Relaxed structures from a DFT study of the reaction Sn-O-H* + AlMe3 → Sn-O-AlMe2* + CH4 (next cycle's ligand exchange; following O-H* + SnCl4 → O-SnCl3* + HCl and then O-SnCl3* + H2O → O-SnCl2(OH)* + HCl and then O-SnCl2(OH)* + H2O → O-SnCl(OH)2* + HCl and then O-SnCl(OH)2* + H2O → O-Sn(OH)3* + HCl; the grafted Sn is bonded to one O and one OH of the surface) on α-cristobalite SiO2(101) with 4.9 single silanols per nm²

They can include metastable forms, forms that only their symmetry keeps from distorting, and reference structures, such as a clean host or a free molecule. Many lattices were held, and may come from another functional. Learned potentials proposed many of the starting structures, and made any amorphous part.

A slab (1 Al, 2 C, 23 H, 67 O, 32 Si and 1 Sn atoms), relaxed in r2SCAN+rVV10 with the first 40 atoms held:
126
Lattice="12.8567 0 0 -2.0524 12.6918 0 0 0 27.5" pbc="T T F"
H 7.08 2.814 6
H 3.353 5.987 6
H -0.375 9.16 6
H 8.755 12.333 6
H 1.73 0.184 6.474
H 10.859 3.357 6.474
H 7.132 6.53 6.474
H 3.405 9.703 6.474
O 5.86 1.102 7.332
O 2.133 4.275 7.332
O 11.262 7.448 7.332
O 7.535 10.621 7.332
Si 6.589 2.542 7.355
Si 2.862 5.715 7.355
Si -0.866 8.888 7.355
Si 8.264 12.061 7.355
Si 2.254 0.294 7.843
O 9.266 0.518 7.774
Si 11.383 3.467 7.843
O 5.539 3.691 7.774
Si 7.656 6.64 7.843
O 1.812 6.864 7.774
Si 3.929 9.813 7.843
O 10.942 10.037 7.774
O 0 2.816 7.898
O 9.129 5.989 7.898
O 5.402 9.162 7.898
O 1.675 12.335 7.898
Si 5.232 0.017 8.345
O 2.383 1.84 8.29
Si 1.505 3.19 8.345
O 11.512 5.013 8.29
Si 10.634 6.363 8.345
O 7.785 8.186 8.29
Si 6.907 9.536 8.345
O 4.058 11.358 8.29
O 7.806 2.577 8.414
O 4.078 5.75 8.414
O 0.351 8.923 8.414
O 9.48 12.096 8.414
Si 10.778 11.238 8.848
Si 9.107 1.72 8.851
O 10.409 2.675 8.867
Si 5.377 4.896 8.859
O 6.684 5.845 8.864
Si 1.647 8.064 8.851
O 2.953 9.018 8.868
O -0.773 12.191 8.866
O 5.251 0.643 9.838
O 1.548 3.826 9.825
O 10.636 7.001 9.828
O 6.964 10.156 9.831
O 1.417 7.479 10.336
O 10.553 10.66 10.335
O 8.927 1.134 10.351
O 5.181 4.36 10.372
O 0.098 2.135 11.21
O 5.528 8.436 11.215
O 1.754 11.643 11.224
Si 4.576 0.373 11.277
Si 0.877 3.557 11.262
O 9.233 5.32 11.273
Si 10.001 6.748 11.289
Si 6.311 9.846 11.267
O -0.155 4.75 11.595
O 5.268 11.054 11.583
O 3.592 1.582 11.667
O 8.979 7.944 11.659
Si 9.429 1.341 11.878
Si 5.663 4.545 11.912
Si 1.925 7.65 11.862
Si 11.074 10.853 11.854
O 3.401 7.028 12.028
O -0.324 10.186 12.018
O 10.898 0.732 12.128
O 7.135 3.915 12.111
O -1.621 12.415 12.235
O 9.501 2.895 12.283
O 2.059 9.215 12.259
Si 1.202 10.586 12.336
O 5.762 0.338 12.401
Si 12.455 1.099 12.359
O 2.025 3.556 12.4
Si 8.677 4.285 12.396
O 5.765 6.092 12.371
O 11.186 6.763 12.387
Si 4.914 7.471 12.382
O 7.437 9.895 12.423
Si 5.069 12.22 12.662
O 8.377 0.514 12.815
Si 3.357 2.729 12.801
O 4.631 3.723 12.848
Si -0.376 5.869 12.751
O 0.911 6.847 12.828
Si 8.794 9.08 12.809
O 10.032 10.115 12.834
O -0.172 1.784 13.82
O 5.086 8.279 13.768
O 1.376 11.267 13.787
O 8.833 4.931 13.876
O 4.779 11.441 14.13
H 0.732 1.739 14.169
O 3.021 2.079 14.243
O -0.731 5.13 14.156
H 9.732 5.077 14.201
H 5.208 10.567 14.215
H -0.411 4.228 14.277
O 8.694 8.455 14.293
H 8.078 7.73 14.437
H 4.362 8.54 14.404
H 3.689 1.53 14.698
H 0.301 8.288 15.198
Sn 2.759 11.179 15.158
O 3.438 9.386 15.469
O 4.88 0.411 15.561
H 5.76 0.755 15.749
H 1.022 6.777 15.721
C 0.766 7.788 16.056
H -0.019 7.666 16.813
Al 2.299 8.778 16.76
O 1.73 10.601 16.865
H 0.864 10.937 17.11
H 3.688 7.25 18.279
C 3.224 8.237 18.391
H 4.019 8.93 18.684
H 2.534 8.157 19.239

A slab (1 Al, 2 C, 23 H, 67 O, 32 Si and 1 Sn atoms), relaxed in r2SCAN+rVV10 with the first 40 atoms held:
126
Lattice="12.8567 0 0 -2.0524 12.6918 0 0 0 27.5" pbc="T T F"
H 7.08 2.814 6
H 3.353 5.987 6
H -0.375 9.16 6
H 8.755 12.333 6
H 1.73 0.184 6.474
H 10.859 3.357 6.474
H 7.132 6.53 6.474
H 3.405 9.703 6.474
O 5.86 1.102 7.332
O 2.133 4.275 7.332
O 11.262 7.448 7.332
O 7.535 10.621 7.332
Si 6.589 2.542 7.355
Si 2.862 5.715 7.355
Si -0.866 8.888 7.355
Si 8.264 12.061 7.355
Si 2.254 0.294 7.843
O 9.266 0.518 7.774
Si 11.383 3.467 7.843
O 5.539 3.691 7.774
Si 7.656 6.64 7.843
O 1.812 6.864 7.774
Si 3.929 9.813 7.843
O 10.942 10.037 7.774
O 0 2.816 7.898
O 9.129 5.989 7.898
O 5.402 9.162 7.898
O 1.675 12.335 7.898
Si 5.232 0.017 8.345
O 2.383 1.84 8.29
Si 1.505 3.19 8.345
O 11.512 5.013 8.29
Si 10.634 6.363 8.345
O 7.785 8.186 8.29
Si 6.907 9.536 8.345
O 4.058 11.358 8.29
O 7.806 2.577 8.414
O 4.078 5.75 8.414
O 0.351 8.923 8.414
O 9.48 12.096 8.414
Si 1.65 8.067 8.843
Si 10.777 11.236 8.847
Si 9.106 1.718 8.851
O 10.408 2.673 8.868
Si 5.378 4.895 8.858
O 6.683 5.846 8.865
O 2.954 9.022 8.867
O -0.774 12.191 8.865
O 5.27 0.654 9.833
O 1.509 3.813 9.839
O 10.643 6.997 9.83
O 6.975 10.167 9.825
O 8.908 1.124 10.344
O 1.443 7.473 10.327
O 10.558 10.633 10.325
O 5.181 4.355 10.369
O 5.576 8.425 11.206
O 1.747 11.672 11.196
Si 4.592 0.386 11.27
O 0.111 2.143 11.298
Si 0.891 3.562 11.312
O 9.278 5.291 11.28
Si 10.026 6.73 11.296
Si 6.34 9.846 11.263
O 5.277 11.033 11.588
O 3.622 1.598 11.667
O -0.121 4.762 11.696
O 8.988 7.912 11.673
Si 1.982 7.685 11.834
Si 11.1 10.827 11.837
Si 9.44 1.305 11.864
Si 5.697 4.529 11.899
O 3.444 7.036 12.019
O -0.291 10.161 11.984
O 10.9 0.662 12.065
O 7.168 3.889 12.064
O 2.137 9.256 12.195
O -1.601 12.389 12.202
O 9.531 2.856 12.278
Si 1.229 10.592 12.295
O 5.769 0.321 12.401
Si 12.441 1.052 12.38
O 2.075 3.567 12.413
Si 8.707 4.245 12.383
O 5.809 6.077 12.357
O 11.211 6.758 12.39
Si 4.965 7.457 12.368
O 7.474 9.901 12.409
Si 5.075 12.202 12.663
O 8.387 0.489 12.815
Si 3.398 2.733 12.814
Si -0.313 5.936 12.798
O 0.951 6.948 12.827
Si 8.818 9.067 12.805
O 10.079 10.073 12.83
O 4.679 3.72 12.858
O 5.149 8.26 13.759
O 1.399 11.244 13.761
O 12.548 1.624 13.887
O 8.825 4.876 13.874
O 4.774 11.417 14.128
H 0.562 1.865 14.224
H 9.709 4.992 14.244
H 5.223 10.553 14.214
O 3.085 2.079 14.257
O -0.533 5.291 14.268
O 8.689 8.462 14.297
H 8.002 7.806 14.449
H 4.427 8.501 14.401
H 3.736 1.51 14.704
H -0.098 5.753 15
Sn 2.754 11.101 15.147
H 0.389 7.792 15.494
O 3.49 9.333 15.487
H 1.692 6.594 15.583
O 4.875 0.304 15.659
H 5.762 0.628 15.85
C 1.141 7.35 16.157
Al 2.421 8.695 16.813
O 1.633 10.414 16.761
H 0.627 6.841 16.981
H 0.821 10.788 17.11
H 3.894 7.471 18.523
C 3.331 8.412 18.518
H 4.043 9.209 18.758
H 2.623 8.352 19.353

A slab (1 Al, 2 C, 23 H, 67 O, 32 Si and 1 Sn atoms), relaxed in r2SCAN+rVV10 with the first 40 atoms held:
126
Lattice="12.8567 0 0 -2.0524 12.6918 0 0 0 27.5" pbc="T T F"
H 7.08 2.814 6
H 3.353 5.987 6
H -0.375 9.16 6
H 8.755 12.333 6
H 1.73 0.184 6.474
H 10.859 3.357 6.474
H 7.132 6.53 6.474
H 3.405 9.703 6.474
O 5.86 1.102 7.332
O 2.133 4.275 7.332
O 11.262 7.448 7.332
O 7.535 10.621 7.332
Si 6.589 2.542 7.355
Si 2.862 5.715 7.355
Si -0.866 8.888 7.355
Si 8.264 12.061 7.355
Si 2.254 0.294 7.843
O 9.266 0.518 7.774
Si 11.383 3.467 7.843
O 5.539 3.691 7.774
Si 7.656 6.64 7.843
O 1.812 6.864 7.774
Si 3.929 9.813 7.843
O 10.942 10.037 7.774
O 0 2.816 7.898
O 9.129 5.989 7.898
O 5.402 9.162 7.898
O 1.675 12.335 7.898
Si 5.232 0.017 8.345
O 2.383 1.84 8.29
Si 1.505 3.19 8.345
O 11.512 5.013 8.29
Si 10.634 6.363 8.345
O 7.785 8.186 8.29
Si 6.907 9.536 8.345
O 4.058 11.358 8.29
O 7.806 2.577 8.414
O 4.078 5.75 8.414
O 0.351 8.923 8.414
O 9.48 12.096 8.414
Si 1.648 8.066 8.842
Si 10.777 11.237 8.847
Si 9.104 1.717 8.855
O 10.409 2.67 8.868
Si 5.379 4.897 8.86
O 6.686 5.846 8.863
O 2.955 9.018 8.868
O -0.775 12.191 8.865
O 5.271 0.653 9.832
O 1.504 3.801 9.846
O 10.651 7.003 9.823
O 6.996 10.158 9.827
O 1.419 7.471 10.322
O 10.554 10.633 10.325
O 8.896 1.136 10.353
O 5.187 4.389 10.383
O 5.576 8.424 11.2
O 1.725 11.672 11.17
Si 4.584 0.379 11.264
O 0.092 2.134 11.304
Si 0.883 3.546 11.318
O 9.302 5.269 11.256
Si 10.029 6.718 11.281
Si 6.351 9.84 11.262
O 5.292 11.035 11.559
O 3.625 1.601 11.661
O -0.126 4.75 11.703
O 8.973 7.885 11.655
Si 1.96 7.683 11.826
Si 11.082 10.822 11.841
Si 9.408 1.298 11.884
Si 5.682 4.566 11.921
O 3.426 7.036 11.989
O -0.306 10.166 11.996
O 10.872 0.663 12.078
O 7.161 3.949 12.096
O 2.117 9.254 12.185
O -1.631 12.383 12.218
O 9.492 2.847 12.317
Si 1.218 10.598 12.281
O 5.75 0.29 12.402
Si 12.414 1.047 12.389
O 2.061 3.544 12.425
Si 8.712 4.261 12.387
O 5.774 6.108 12.415
O 11.214 6.768 12.373
Si 4.929 7.489 12.364
O 7.47 9.869 12.424
Si 5.055 12.17 12.665
O 8.358 0.47 12.827
Si 3.4 2.727 12.815
Si -0.323 5.93 12.794
O 0.945 6.937 12.83
Si 8.814 9.026 12.803
O 10.059 10.056 12.823
O 4.664 3.735 12.856
O 5.032 8.378 13.718
O 1.414 11.263 13.736
O 12.521 1.622 13.896
O 8.887 4.949 13.853
H 5.097 10.383 14.051
O 4.732 11.298 14.074
H 0.537 1.847 14.239
H 9.776 4.942 14.231
O 3.115 2.063 14.26
O -0.572 5.282 14.259
H 8.367 7.476 14.34
O 8.712 8.373 14.276
H 4.331 8.474 14.416
H 3.791 1.501 14.681
H -0.266 5.813 15.008
Sn 2.761 11.107 15.131
H 0.384 7.904 15.213
O 3.362 9.304 15.544
O 5.008 0.321 15.574
H 1.24 6.581 16.039
C 0.79 7.575 16.176
H 5.042 0.48 16.525
Al 2.188 8.796 16.834
O 1.529 10.577 16.759
H 0.6 10.828 16.761
H -0.044 7.469 16.88
H 3.631 7.557 18.558
C 3.028 8.472 18.564
H 3.697 9.286 18.864
H 2.29 8.353 19.365

A slab (1 Al, 2 C, 23 H, 67 O, 32 Si and 1 Sn atoms), relaxed in r2SCAN+rVV10 with the first 40 atoms held:
126
Lattice="12.8567 0 0 -2.0524 12.6918 0 0 0 27.5" pbc="T T F"
H 7.08 2.814 6
H 3.353 5.987 6
H -0.375 9.16 6
H 8.755 12.333 6
H 1.73 0.184 6.474
H 10.859 3.357 6.474
H 7.132 6.53 6.474
H 3.405 9.703 6.474
O 5.86 1.102 7.332
O 2.133 4.275 7.332
O 11.262 7.448 7.332
O 7.535 10.621 7.332
Si 6.589 2.542 7.355
Si 2.862 5.715 7.355
Si -0.866 8.888 7.355
Si 8.264 12.061 7.355
Si 2.254 0.294 7.843
O 9.266 0.518 7.774
Si 11.383 3.467 7.843
O 5.539 3.691 7.774
Si 7.656 6.64 7.843
O 1.812 6.864 7.774
Si 3.929 9.813 7.843
O 10.942 10.037 7.774
O 0 2.816 7.898
O 9.129 5.989 7.898
O 5.402 9.162 7.898
O 1.675 12.335 7.898
Si 5.232 0.017 8.345
O 2.383 1.84 8.29
Si 1.505 3.19 8.345
O 11.512 5.013 8.29
Si 10.634 6.363 8.345
O 7.785 8.186 8.29
Si 6.907 9.536 8.345
O 4.058 11.358 8.29
O 7.806 2.577 8.414
O 4.078 5.75 8.414
O 0.351 8.923 8.414
O 9.48 12.096 8.414
Si 1.65 8.066 8.843
Si 10.777 11.237 8.847
Si 9.106 1.718 8.851
O 10.409 2.673 8.869
Si 5.378 4.895 8.859
O 6.684 5.846 8.865
O 2.954 9.022 8.868
O -0.774 12.19 8.866
O 5.269 0.656 9.832
O 1.511 3.812 9.839
O 10.64 6.999 9.829
O 6.975 10.166 9.826
O 8.912 1.122 10.344
O 1.443 7.473 10.327
O 10.555 10.632 10.324
O 5.185 4.358 10.371
O 5.581 8.423 11.214
O 1.752 11.667 11.188
Si 4.592 0.385 11.268
O 0.112 2.141 11.3
Si 0.89 3.561 11.31
O 9.275 5.294 11.282
Si 10.025 6.731 11.297
Si 6.343 9.845 11.267
O 5.28 11.032 11.594
O 3.617 1.593 11.67
O -0.123 4.761 11.688
O 8.989 7.914 11.677
Si 1.982 7.681 11.835
Si 11.102 10.823 11.834
Si 9.442 1.306 11.864
Si 5.697 4.529 11.903
O 3.446 7.034 12.017
O -0.288 10.158 11.976
O 10.901 0.662 12.071
O 7.169 3.89 12.073
O 2.137 9.252 12.198
O -1.6 12.385 12.201
O 9.534 2.857 12.273
Si 1.23 10.59 12.288
O 5.769 0.32 12.399
Si 12.444 1.048 12.383
O 2.074 3.57 12.41
Si 8.709 4.245 12.386
O 5.808 6.076 12.366
O 11.215 6.761 12.385
Si 4.964 7.456 12.372
O 7.477 9.902 12.413
Si 5.076 12.204 12.665
O 8.386 0.494 12.814
Si 3.395 2.732 12.813
Si -0.314 5.931 12.793
O 0.952 6.94 12.827
Si 8.821 9.068 12.811
O 10.086 10.069 12.832
O 4.678 3.715 12.857
O 5.141 8.258 13.765
O 1.396 11.248 13.751
O 12.559 1.614 13.892
O 8.838 4.869 13.877
O 4.773 11.426 14.134
H 0.578 1.842 14.227
H 9.725 4.971 14.244
H 5.228 10.568 14.233
O 3.075 2.085 14.258
O -0.542 5.274 14.256
O 8.697 8.468 14.305
H 4.418 8.497 14.405
H 7.985 7.844 14.476
H 3.725 1.515 14.706
H -0.133 5.741 14.998
Sn 2.745 11.115 15.144
H 0.401 7.813 15.411
O 3.476 9.347 15.497
O 4.868 0.32 15.647
H 1.634 6.563 15.671
H 5.757 0.65 15.818
C 1.086 7.385 16.152
O 1.598 10.443 16.748
Al 2.378 8.719 16.807
H 0.493 6.962 16.971
H 0.735 10.773 17.008
H 3.901 7.549 18.513
C 3.27 8.445 18.52
H 3.917 9.285 18.796
H 2.553 8.311 19.338

A slab (1 Al, 2 C, 23 H, 67 O, 32 Si and 1 Sn atoms), relaxed in r2SCAN+rVV10 with the first 40 atoms held:
126
Lattice="12.8567 0 0 -2.0524 12.6918 0 0 0 27.5" pbc="T T F"
H 7.08 2.814 6
H 3.353 5.987 6
H -0.375 9.16 6
H 8.755 12.333 6
H 1.73 0.184 6.474
H 10.859 3.357 6.474
H 7.132 6.53 6.474
H 3.405 9.703 6.474
O 5.86 1.102 7.332
O 2.133 4.275 7.332
O 11.262 7.448 7.332
O 7.535 10.621 7.332
Si 6.589 2.542 7.355
Si 2.862 5.715 7.355
Si -0.866 8.888 7.355
Si 8.264 12.061 7.355
Si 2.254 0.294 7.843
O 9.266 0.518 7.774
Si 11.383 3.467 7.843
O 5.539 3.691 7.774
Si 7.656 6.64 7.843
O 1.812 6.864 7.774
Si 3.929 9.813 7.843
O 10.942 10.037 7.774
O 0 2.816 7.898
O 9.129 5.989 7.898
O 5.402 9.162 7.898
O 1.675 12.335 7.898
Si 5.232 0.017 8.345
O 2.383 1.84 8.29
Si 1.505 3.19 8.345
O 11.512 5.013 8.29
Si 10.634 6.363 8.345
O 7.785 8.186 8.29
Si 6.907 9.536 8.345
O 4.058 11.358 8.29
O 7.806 2.577 8.414
O 4.078 5.75 8.414
O 0.351 8.923 8.414
O 9.48 12.096 8.414
Si 1.646 8.064 8.849
Si 10.778 11.238 8.847
Si 9.107 1.719 8.855
O 10.409 2.673 8.867
Si 5.378 4.897 8.861
O 6.685 5.845 8.864
O 2.953 9.017 8.869
O -0.773 12.191 8.866
O 5.252 0.644 9.837
O 1.544 3.817 9.83
O 10.643 7 9.827
O 6.975 10.152 9.831
O 1.404 7.475 10.332
O 10.551 10.658 10.333
O 8.92 1.143 10.358
O 5.181 4.383 10.381
O 0.074 2.139 11.22
O 5.518 8.439 11.206
O 1.724 11.652 11.204
Si 4.566 0.373 11.271
Si 0.869 3.552 11.267
O 9.236 5.305 11.256
Si 9.996 6.739 11.28
Si 6.31 9.847 11.261
O -0.151 4.758 11.598
O 8.966 7.93 11.641
O 5.27 11.061 11.555
O 3.592 1.592 11.658
Si 9.401 1.338 11.895
Si 5.647 4.571 11.926
Si 1.908 7.657 11.857
Si 11.057 10.852 11.857
O 3.382 7.03 12.024
O -0.339 10.191 12.035
O 10.874 0.737 12.148
O 7.122 3.952 12.133
O 2.048 9.224 12.241
O -1.646 12.415 12.238
O 9.467 2.89 12.312
Si 1.193 10.595 12.324
O 5.739 0.317 12.403
Si 12.432 1.1 12.367
O 2.01 3.542 12.413
Si 8.67 4.297 12.4
O 5.739 6.116 12.405
O 11.171 6.758 12.388
Si 4.888 7.495 12.378
O 7.425 9.877 12.427
Si 5.046 12.198 12.664
O 8.35 0.499 12.822
Si 3.355 2.728 12.8
O 4.612 3.741 12.849
Si -0.384 5.874 12.753
O 0.893 6.866 12.834
Si 8.783 9.057 12.801
O 10.01 10.107 12.827
O 5.017 8.369 13.735
O -0.184 1.779 13.831
O 1.396 11.277 13.769
O 8.857 4.983 13.862
H 5.113 10.437 14.088
O 4.74 11.346 14.085
H 0.723 1.73 14.168
O 3.04 2.064 14.241
O -0.738 5.137 14.159
H 9.764 5.07 14.188
H -0.404 4.24 14.286
O 8.693 8.401 14.271
H 8.29 7.531 14.356
H 4.312 8.515 14.423
H 3.716 1.508 14.676
Sn 2.762 11.159 15.152
H 0.257 8.248 15.281
O 4.965 0.399 15.511
O 3.382 9.359 15.536
H 0.943 6.777 15.942
C 0.694 7.815 16.19
H 5.122 0.6 16.441
Al 2.226 8.838 16.847
H -0.112 7.765 16.933
O 1.658 10.67 16.864
H 0.735 10.932 16.941
H 3.63 7.442 18.488
C 3.125 8.414 18.527
H 3.886 9.154 18.797
H 2.416 8.36 19.362
